ZrSiO4 (I41/amd), vacancy of Si, charge -1, spin 1/2, about C1 symmetry, nucleus: Si with 4 O at 1.62 to 1.63 Å, 2.94 Å from the atom with the most spin by HSE06 hybrid DFT (remark: the state is in doubt) => net spin on the atom (in its Voronoi cell) 0.000 electrons
CF$_{3}$⁺ + Cl + 2e⁻ channel in electron ionization of gaseous CF$_{3}$Cl by ωB97M-V//ωB97X-D3(BJ) => thermochemical threshold energy at 0 K 12.68 eV
OH-terminated α-cristobalite SiO$_{2}$(101), 4.9 single SiOH/nm², reaction O-SiH2(NEt2)* + H2O + H2O → O-SiH2(OH)* + HNEt2 + H2O (co-reactant's ligand exchange; following O-H* + SiH2(NEt2)2 → O-SiH2(NEt2)* + HNEt2; the grafted Si is bonded to one O of the surface), lateral cell area of 1.63 nm² by ωB97M-V//r2SCAN+rVV10 (remark: r2SCAN+rVV10 missed its lab check on barriers; a higher saddle may lie on the way) => activation barrier (from the adsorbed state) 1.09 eV, transition-state energy (relative to the separated reactants) 0.06 eV, reverse barrier (from an intermediate) 1.20 eV
Si(001)-(2×1) with all other surface sites capped by H, reaction AsH3(g) → AsH2* + H* (dissociative adsorption) at the two atoms of one dimer (bare Ge and bare Ge), lateral cell area of 2.36 nm² by r2SCAN+rVV10 => length of the new As-Ge bond in the product 2.44 Å, length of the new H-Ge bond in the product 1.54 Å
SrPd2Bi2 (P21/m), r2SCAN structure, axes b < a < c by HSE06 + Boltzmann transport with a constant mean free path (remark: the same calculation in r2SCAN missed its lab check; without dispersion, so weakly bound layers or chains may lie too far apart; so anisotropic that a polycrystal's value can lie far from the mean) => apparent carrier density from the size of the mean Hall coefficient at 295 K 5.87 ×10²² cm⁻³, Hall mobility at 295 K per nm of mean free path 0.539 cm²/(V s)
slab model of the orthorhombic Pca21 ZrO$_{2}$ (011) surface (free-standing, 8 cation layers), polar axis along c, each face with 1 × (2 N substituted for 3 O) per 38 Å² surface cell by one-shot HSE06 on r2SCAN+rVV10 orbitals and geometries (remark: not checked against measurements) => energy of the crystal that it was cut from relative to the bulk monoclinic (P21/c) phase 62.4 meV per cation
gaseous tetrakis(tert-butoxo)hafnium (Hf(OtBu)4), Hf atom (bonded to 4 O), free molecule by HSE06 ΔSCF on r2SCAN+rVV10 geometries (remark: its lab check passed, but lacked some of these elements; less sure for a transition metal in a compound) => core-level Hf 4f7/2 binding-energy shift (relative to Hf bonded to 4 Cl in gaseous HfCl4) -3.18 eV
Li$_{3}$Tl (#225) by r2SCAN + Boltzmann transport with electron-phonon scattering (remark: this method missed its lab check) => phonon-limited resistivity at 295 K 15.1 μΩ cm, electron mean free path at 295 K, as ρλ over the phonon-limited resistivity 6.83 nm
OH⁻-induced rupture of the Si–H bond of Si(OH)$_{2}$F-H in aqueous media, 3 added explicit waters, c(etchant) = 1 mol/L, along the associative path by PBE0-D3(BJ)/SMD//B3LYP-D4 (remark: this method missed its lab check) => Gibbs energy barrier at 25 °C (largest rise from the reactants or any minimum reached first) 46.7 kJ/mol, log10 of the Eyring rate per bond in s⁻¹ (25 °C, 1 mol/L of etchant) 4.6
low-density a-InGaZnO$_{4}$ (ρ = 5.53 g/cm³), Ga atom (neighbours O at 1.80, 1.81 and 1.82 Å; nearest metal Zn at 2.96 Å; 1.92 Å from the defect) at an O vacancy (charge +1; the missing O was bonded to 2 In, 1 Ga and 1 Zn; nearest metals Zn at 1.7 Å, Ga at 1.9 Å, In at 2.3 Å, In at 2.7 Å and Zn at 3.8 Å) by LAK on r2SCAN geometries (remark: not checked against measurements; a learned potential made the glass; the isotropic part lacks core polarization; this form is never the stable one in HSE06) => isotropic ⁶⁹Ga hyperfine coupling 123 MHz, principal ⁶⁹Ga hyperfine value (smallest in size) 93.0 MHz, principal ⁶⁹Ga hyperfine value (middle in size) 95.0 MHz, principal ⁶⁹Ga hyperfine value (largest in size) 182 MHz
oxygen as an interstitial impurity at the asymmetric 35.4° Σ27 boundary (1 -4 1)∥(-11 -4 5) of bcc molybdenum, 87 sites prescreened with a machine-learned potential, this one at rank 55 from the most stable, 0.79 solute atoms per square nanometre by r2SCAN + Landauer transport (remark: this method missed its lab check on pure metals' clean boundaries; the solute changed the boundary's structure) => specific resistance added to the clean boundary's 0.063 fΩ m², specific resistance 1.01 fΩ m², mean electron reflection probability (incident from the (1 -4 1) grain) 55.5 %, mean electron reflection probability (incident from the (-11 -4 5) grain) 54.8 %, Landauer conductance per area 0.5471 ×10¹⁵ S/m²
gas-phase silylation Ir(CH2CHCHCH2)Cp + SiH4 → Ir(CH2CHCHCH2)(SiH3) + CpH by transition-state theory with Eckart tunneling on PW6B95-D3(BJ)//ωB97X-D3(BJ) (remark: not checked against measurements; in ωB97M-V at 300 °C it's limited by the products' separation, so only an upper bound) => log10 of the rate constant in cm³ molecule⁻¹ s⁻¹ (100 °C, high-pressure limit) -35.1, log10 of the rate constant in cm³ molecule⁻¹ s⁻¹ (200 °C, high-pressure limit) -29.0, log10 of the rate constant in cm³ molecule⁻¹ s⁻¹ (300 °C, high-pressure limit) -25.0, log10 of the rate constant in cm³ molecule⁻¹ s⁻¹ (400 °C, high-pressure limit) -22.4
He + V system (two neutral atoms in free space), lowest electronic state found, relative to the separated-atom limit by scalar-relativistic ωB97M-V (remark: not checked against measurements) => interaction energy (0.25 Å apart) 729.8 eV, interaction energy (0.3 Å apart) 489.0 eV, interaction energy (0.35 Å apart) 336.4 eV, interaction energy (0.4 Å apart) 237.4 eV, interaction energy (0.45 Å apart) 172.0 eV, interaction energy (0.5 Å apart) 127.9 eV
Re (P63/mmc), dissolved Al by optB86b-vdW on r2SCAN geometries (remark: the same calculation in r2SCAN missed its lab check on differences between solutes) => equilibrium activation energy of diffusion by vacancies, from its most stable site 4.83 eV
adsorbate-free amorphous Al$_{2}$O$_{3}$, reaction Al(CF3COO)* + CF3COOH(g) → Al(CF3COO)2* + H* (on O) at a top Al atom (originally bonded to 3 O), A = 1.11 nm² per surface cell by r2SCAN+rVV10 (remark: not checked against measurements; one patch of a glass that a learned potential made) => reaction energy of the ligand's uptake -3.12 eV
amorphous 1:1:2 indium-gallium-zinc oxide, Zn atom (bonded to 4 O; 3.84 Å from the defect) at an O vacancy (charge 0; the missing O was bonded to 1 In, 1 Ga and 2 Zn; nearest metals Zn at 1.6 Å, In at 1.9 Å, Zn at 2.3 Å, Ga at 2.5 Å and Zn at 3.2 Å) by HSE06 on r2SCAN geometries (remark: such values missed their lab check; a learned potential made the glass; it may ionize in a larger cell; includes a lasting rearrangement of the glass; the sign means little, as η is near 1) => quadrupole coupling C_Q of ⁶⁷Zn 20.9 MHz
monoclinic HfO2 (P21/c), Ni on Hf's site, charge -1, spin 1/2, about C1 symmetry, nucleus: Ni with 6 O at 1.86 to 2.22 Å, part of the defect and with the most spin by r2SCAN on HSE06 geometries (remark: the ground state is unsure) => net spin on the atom (in its Voronoi cell) 0.955 electrons
TiO$_{2}$:In,P (rutile, 1 In_Ti + 1 P_Ti in 8 f.u.), stress-free Cm structure, most stable atomic arrangement found by r2SCAN+rVV10 (remark: not checked against measurements) => largest displacement of O from its ideal site 0.39 Å
beta-gallium oxide (#12), $\mathrm{B_{Ga}}$, Wyckoff position 4i, 4-fold coordinated by O at 1.85 Å on average, Δμ$_{i}$ = 0 for all elements (elemental references) by r2SCAN with HSE06 band edges (remark: not checked against measurements) => formation energy with Fermi level in mid gap -0.22 eV, most stable charge with Fermi level in mid gap 0.00 e
reaction CF3C(O)2CHC(CF3)O* → hfac* + O* on Cu(111), hfac: hexafluoroacetylacetonate by harmonic transition-state theory on rev-vdW-DF2 (remark: this method missed its lab check on barriers) => log10 of the forward rate constant in s⁻¹ (200 °C) 9.6, log10 of the forward rate constant in s⁻¹ (300 °C) 10.3, log10 of the forward rate constant in s⁻¹ (400 °C) 10.8, log10 of the backward rate constant in s⁻¹ (300 °C, per site at unit coverages) 9.8
V_O–H complex near the a-HfO$_{2}$/a-InGa$_{3}$Zn$_{2}$O$_{8}$ interface, distance from interface 2 into the amorphous HfO$_{2}$: 0.1 Å by HSE06 hybrid DFT (remark: one site in one model; the passivant doesn't stay bonded at the defect) => net spin moment (charge state +3) 0.00 μB, length of the H atom's shortest bond, to O (charge state +3) 1.016 Å, intrinsic atomic orbital (IAO) charge of the H atom (charge state +3) 0.34 e
Ne + Pb system (two neutral atoms in free space), CM-frame energies, classical scattering off the repulsive wall of the lowest electronic state found by scalar-relativistic CCSD(T) (remark: not checked against measurements) => momentum-transfer cross section (at 100 eV) 3.79 Å², momentum-transfer cross section (at 300 eV) 2.29 Å², momentum-transfer cross section (at 1000 eV) 1.16 Å², momentum-transfer cross section (at 3000 eV) 0.573 Å²
Rh(cyclo[C(CH$_{2}$)CHCHCHCH]) adsorbed on Rh(211) by RPBE//rev-vdW-DF2 (remark: the same calculation in rev-vdW-DF2 missed its lab check) => formation energy (against Rh(s), CH4(g) and H2(g)) 6.51 eV
titanium disilicide (#70), freestanding nanowire (growth direction [100], diameter 0.95 nm), a < b < c setting, 24 atoms per repeat unit (Ti$_{8}$Si$_{16}$), T = 300 K, transport along the wire axis, projected onto atomic spheres by r2SCAN meta-GGA (remark: partly reconstructed from the ideal cut; magnetic here, unlike the bulk, perhaps spuriously; functionals differ widely on its moments; its moments gain little, and may vanish with more k-points) => share of the ballistic conductance (on the undercoordinated atoms) 91.0 %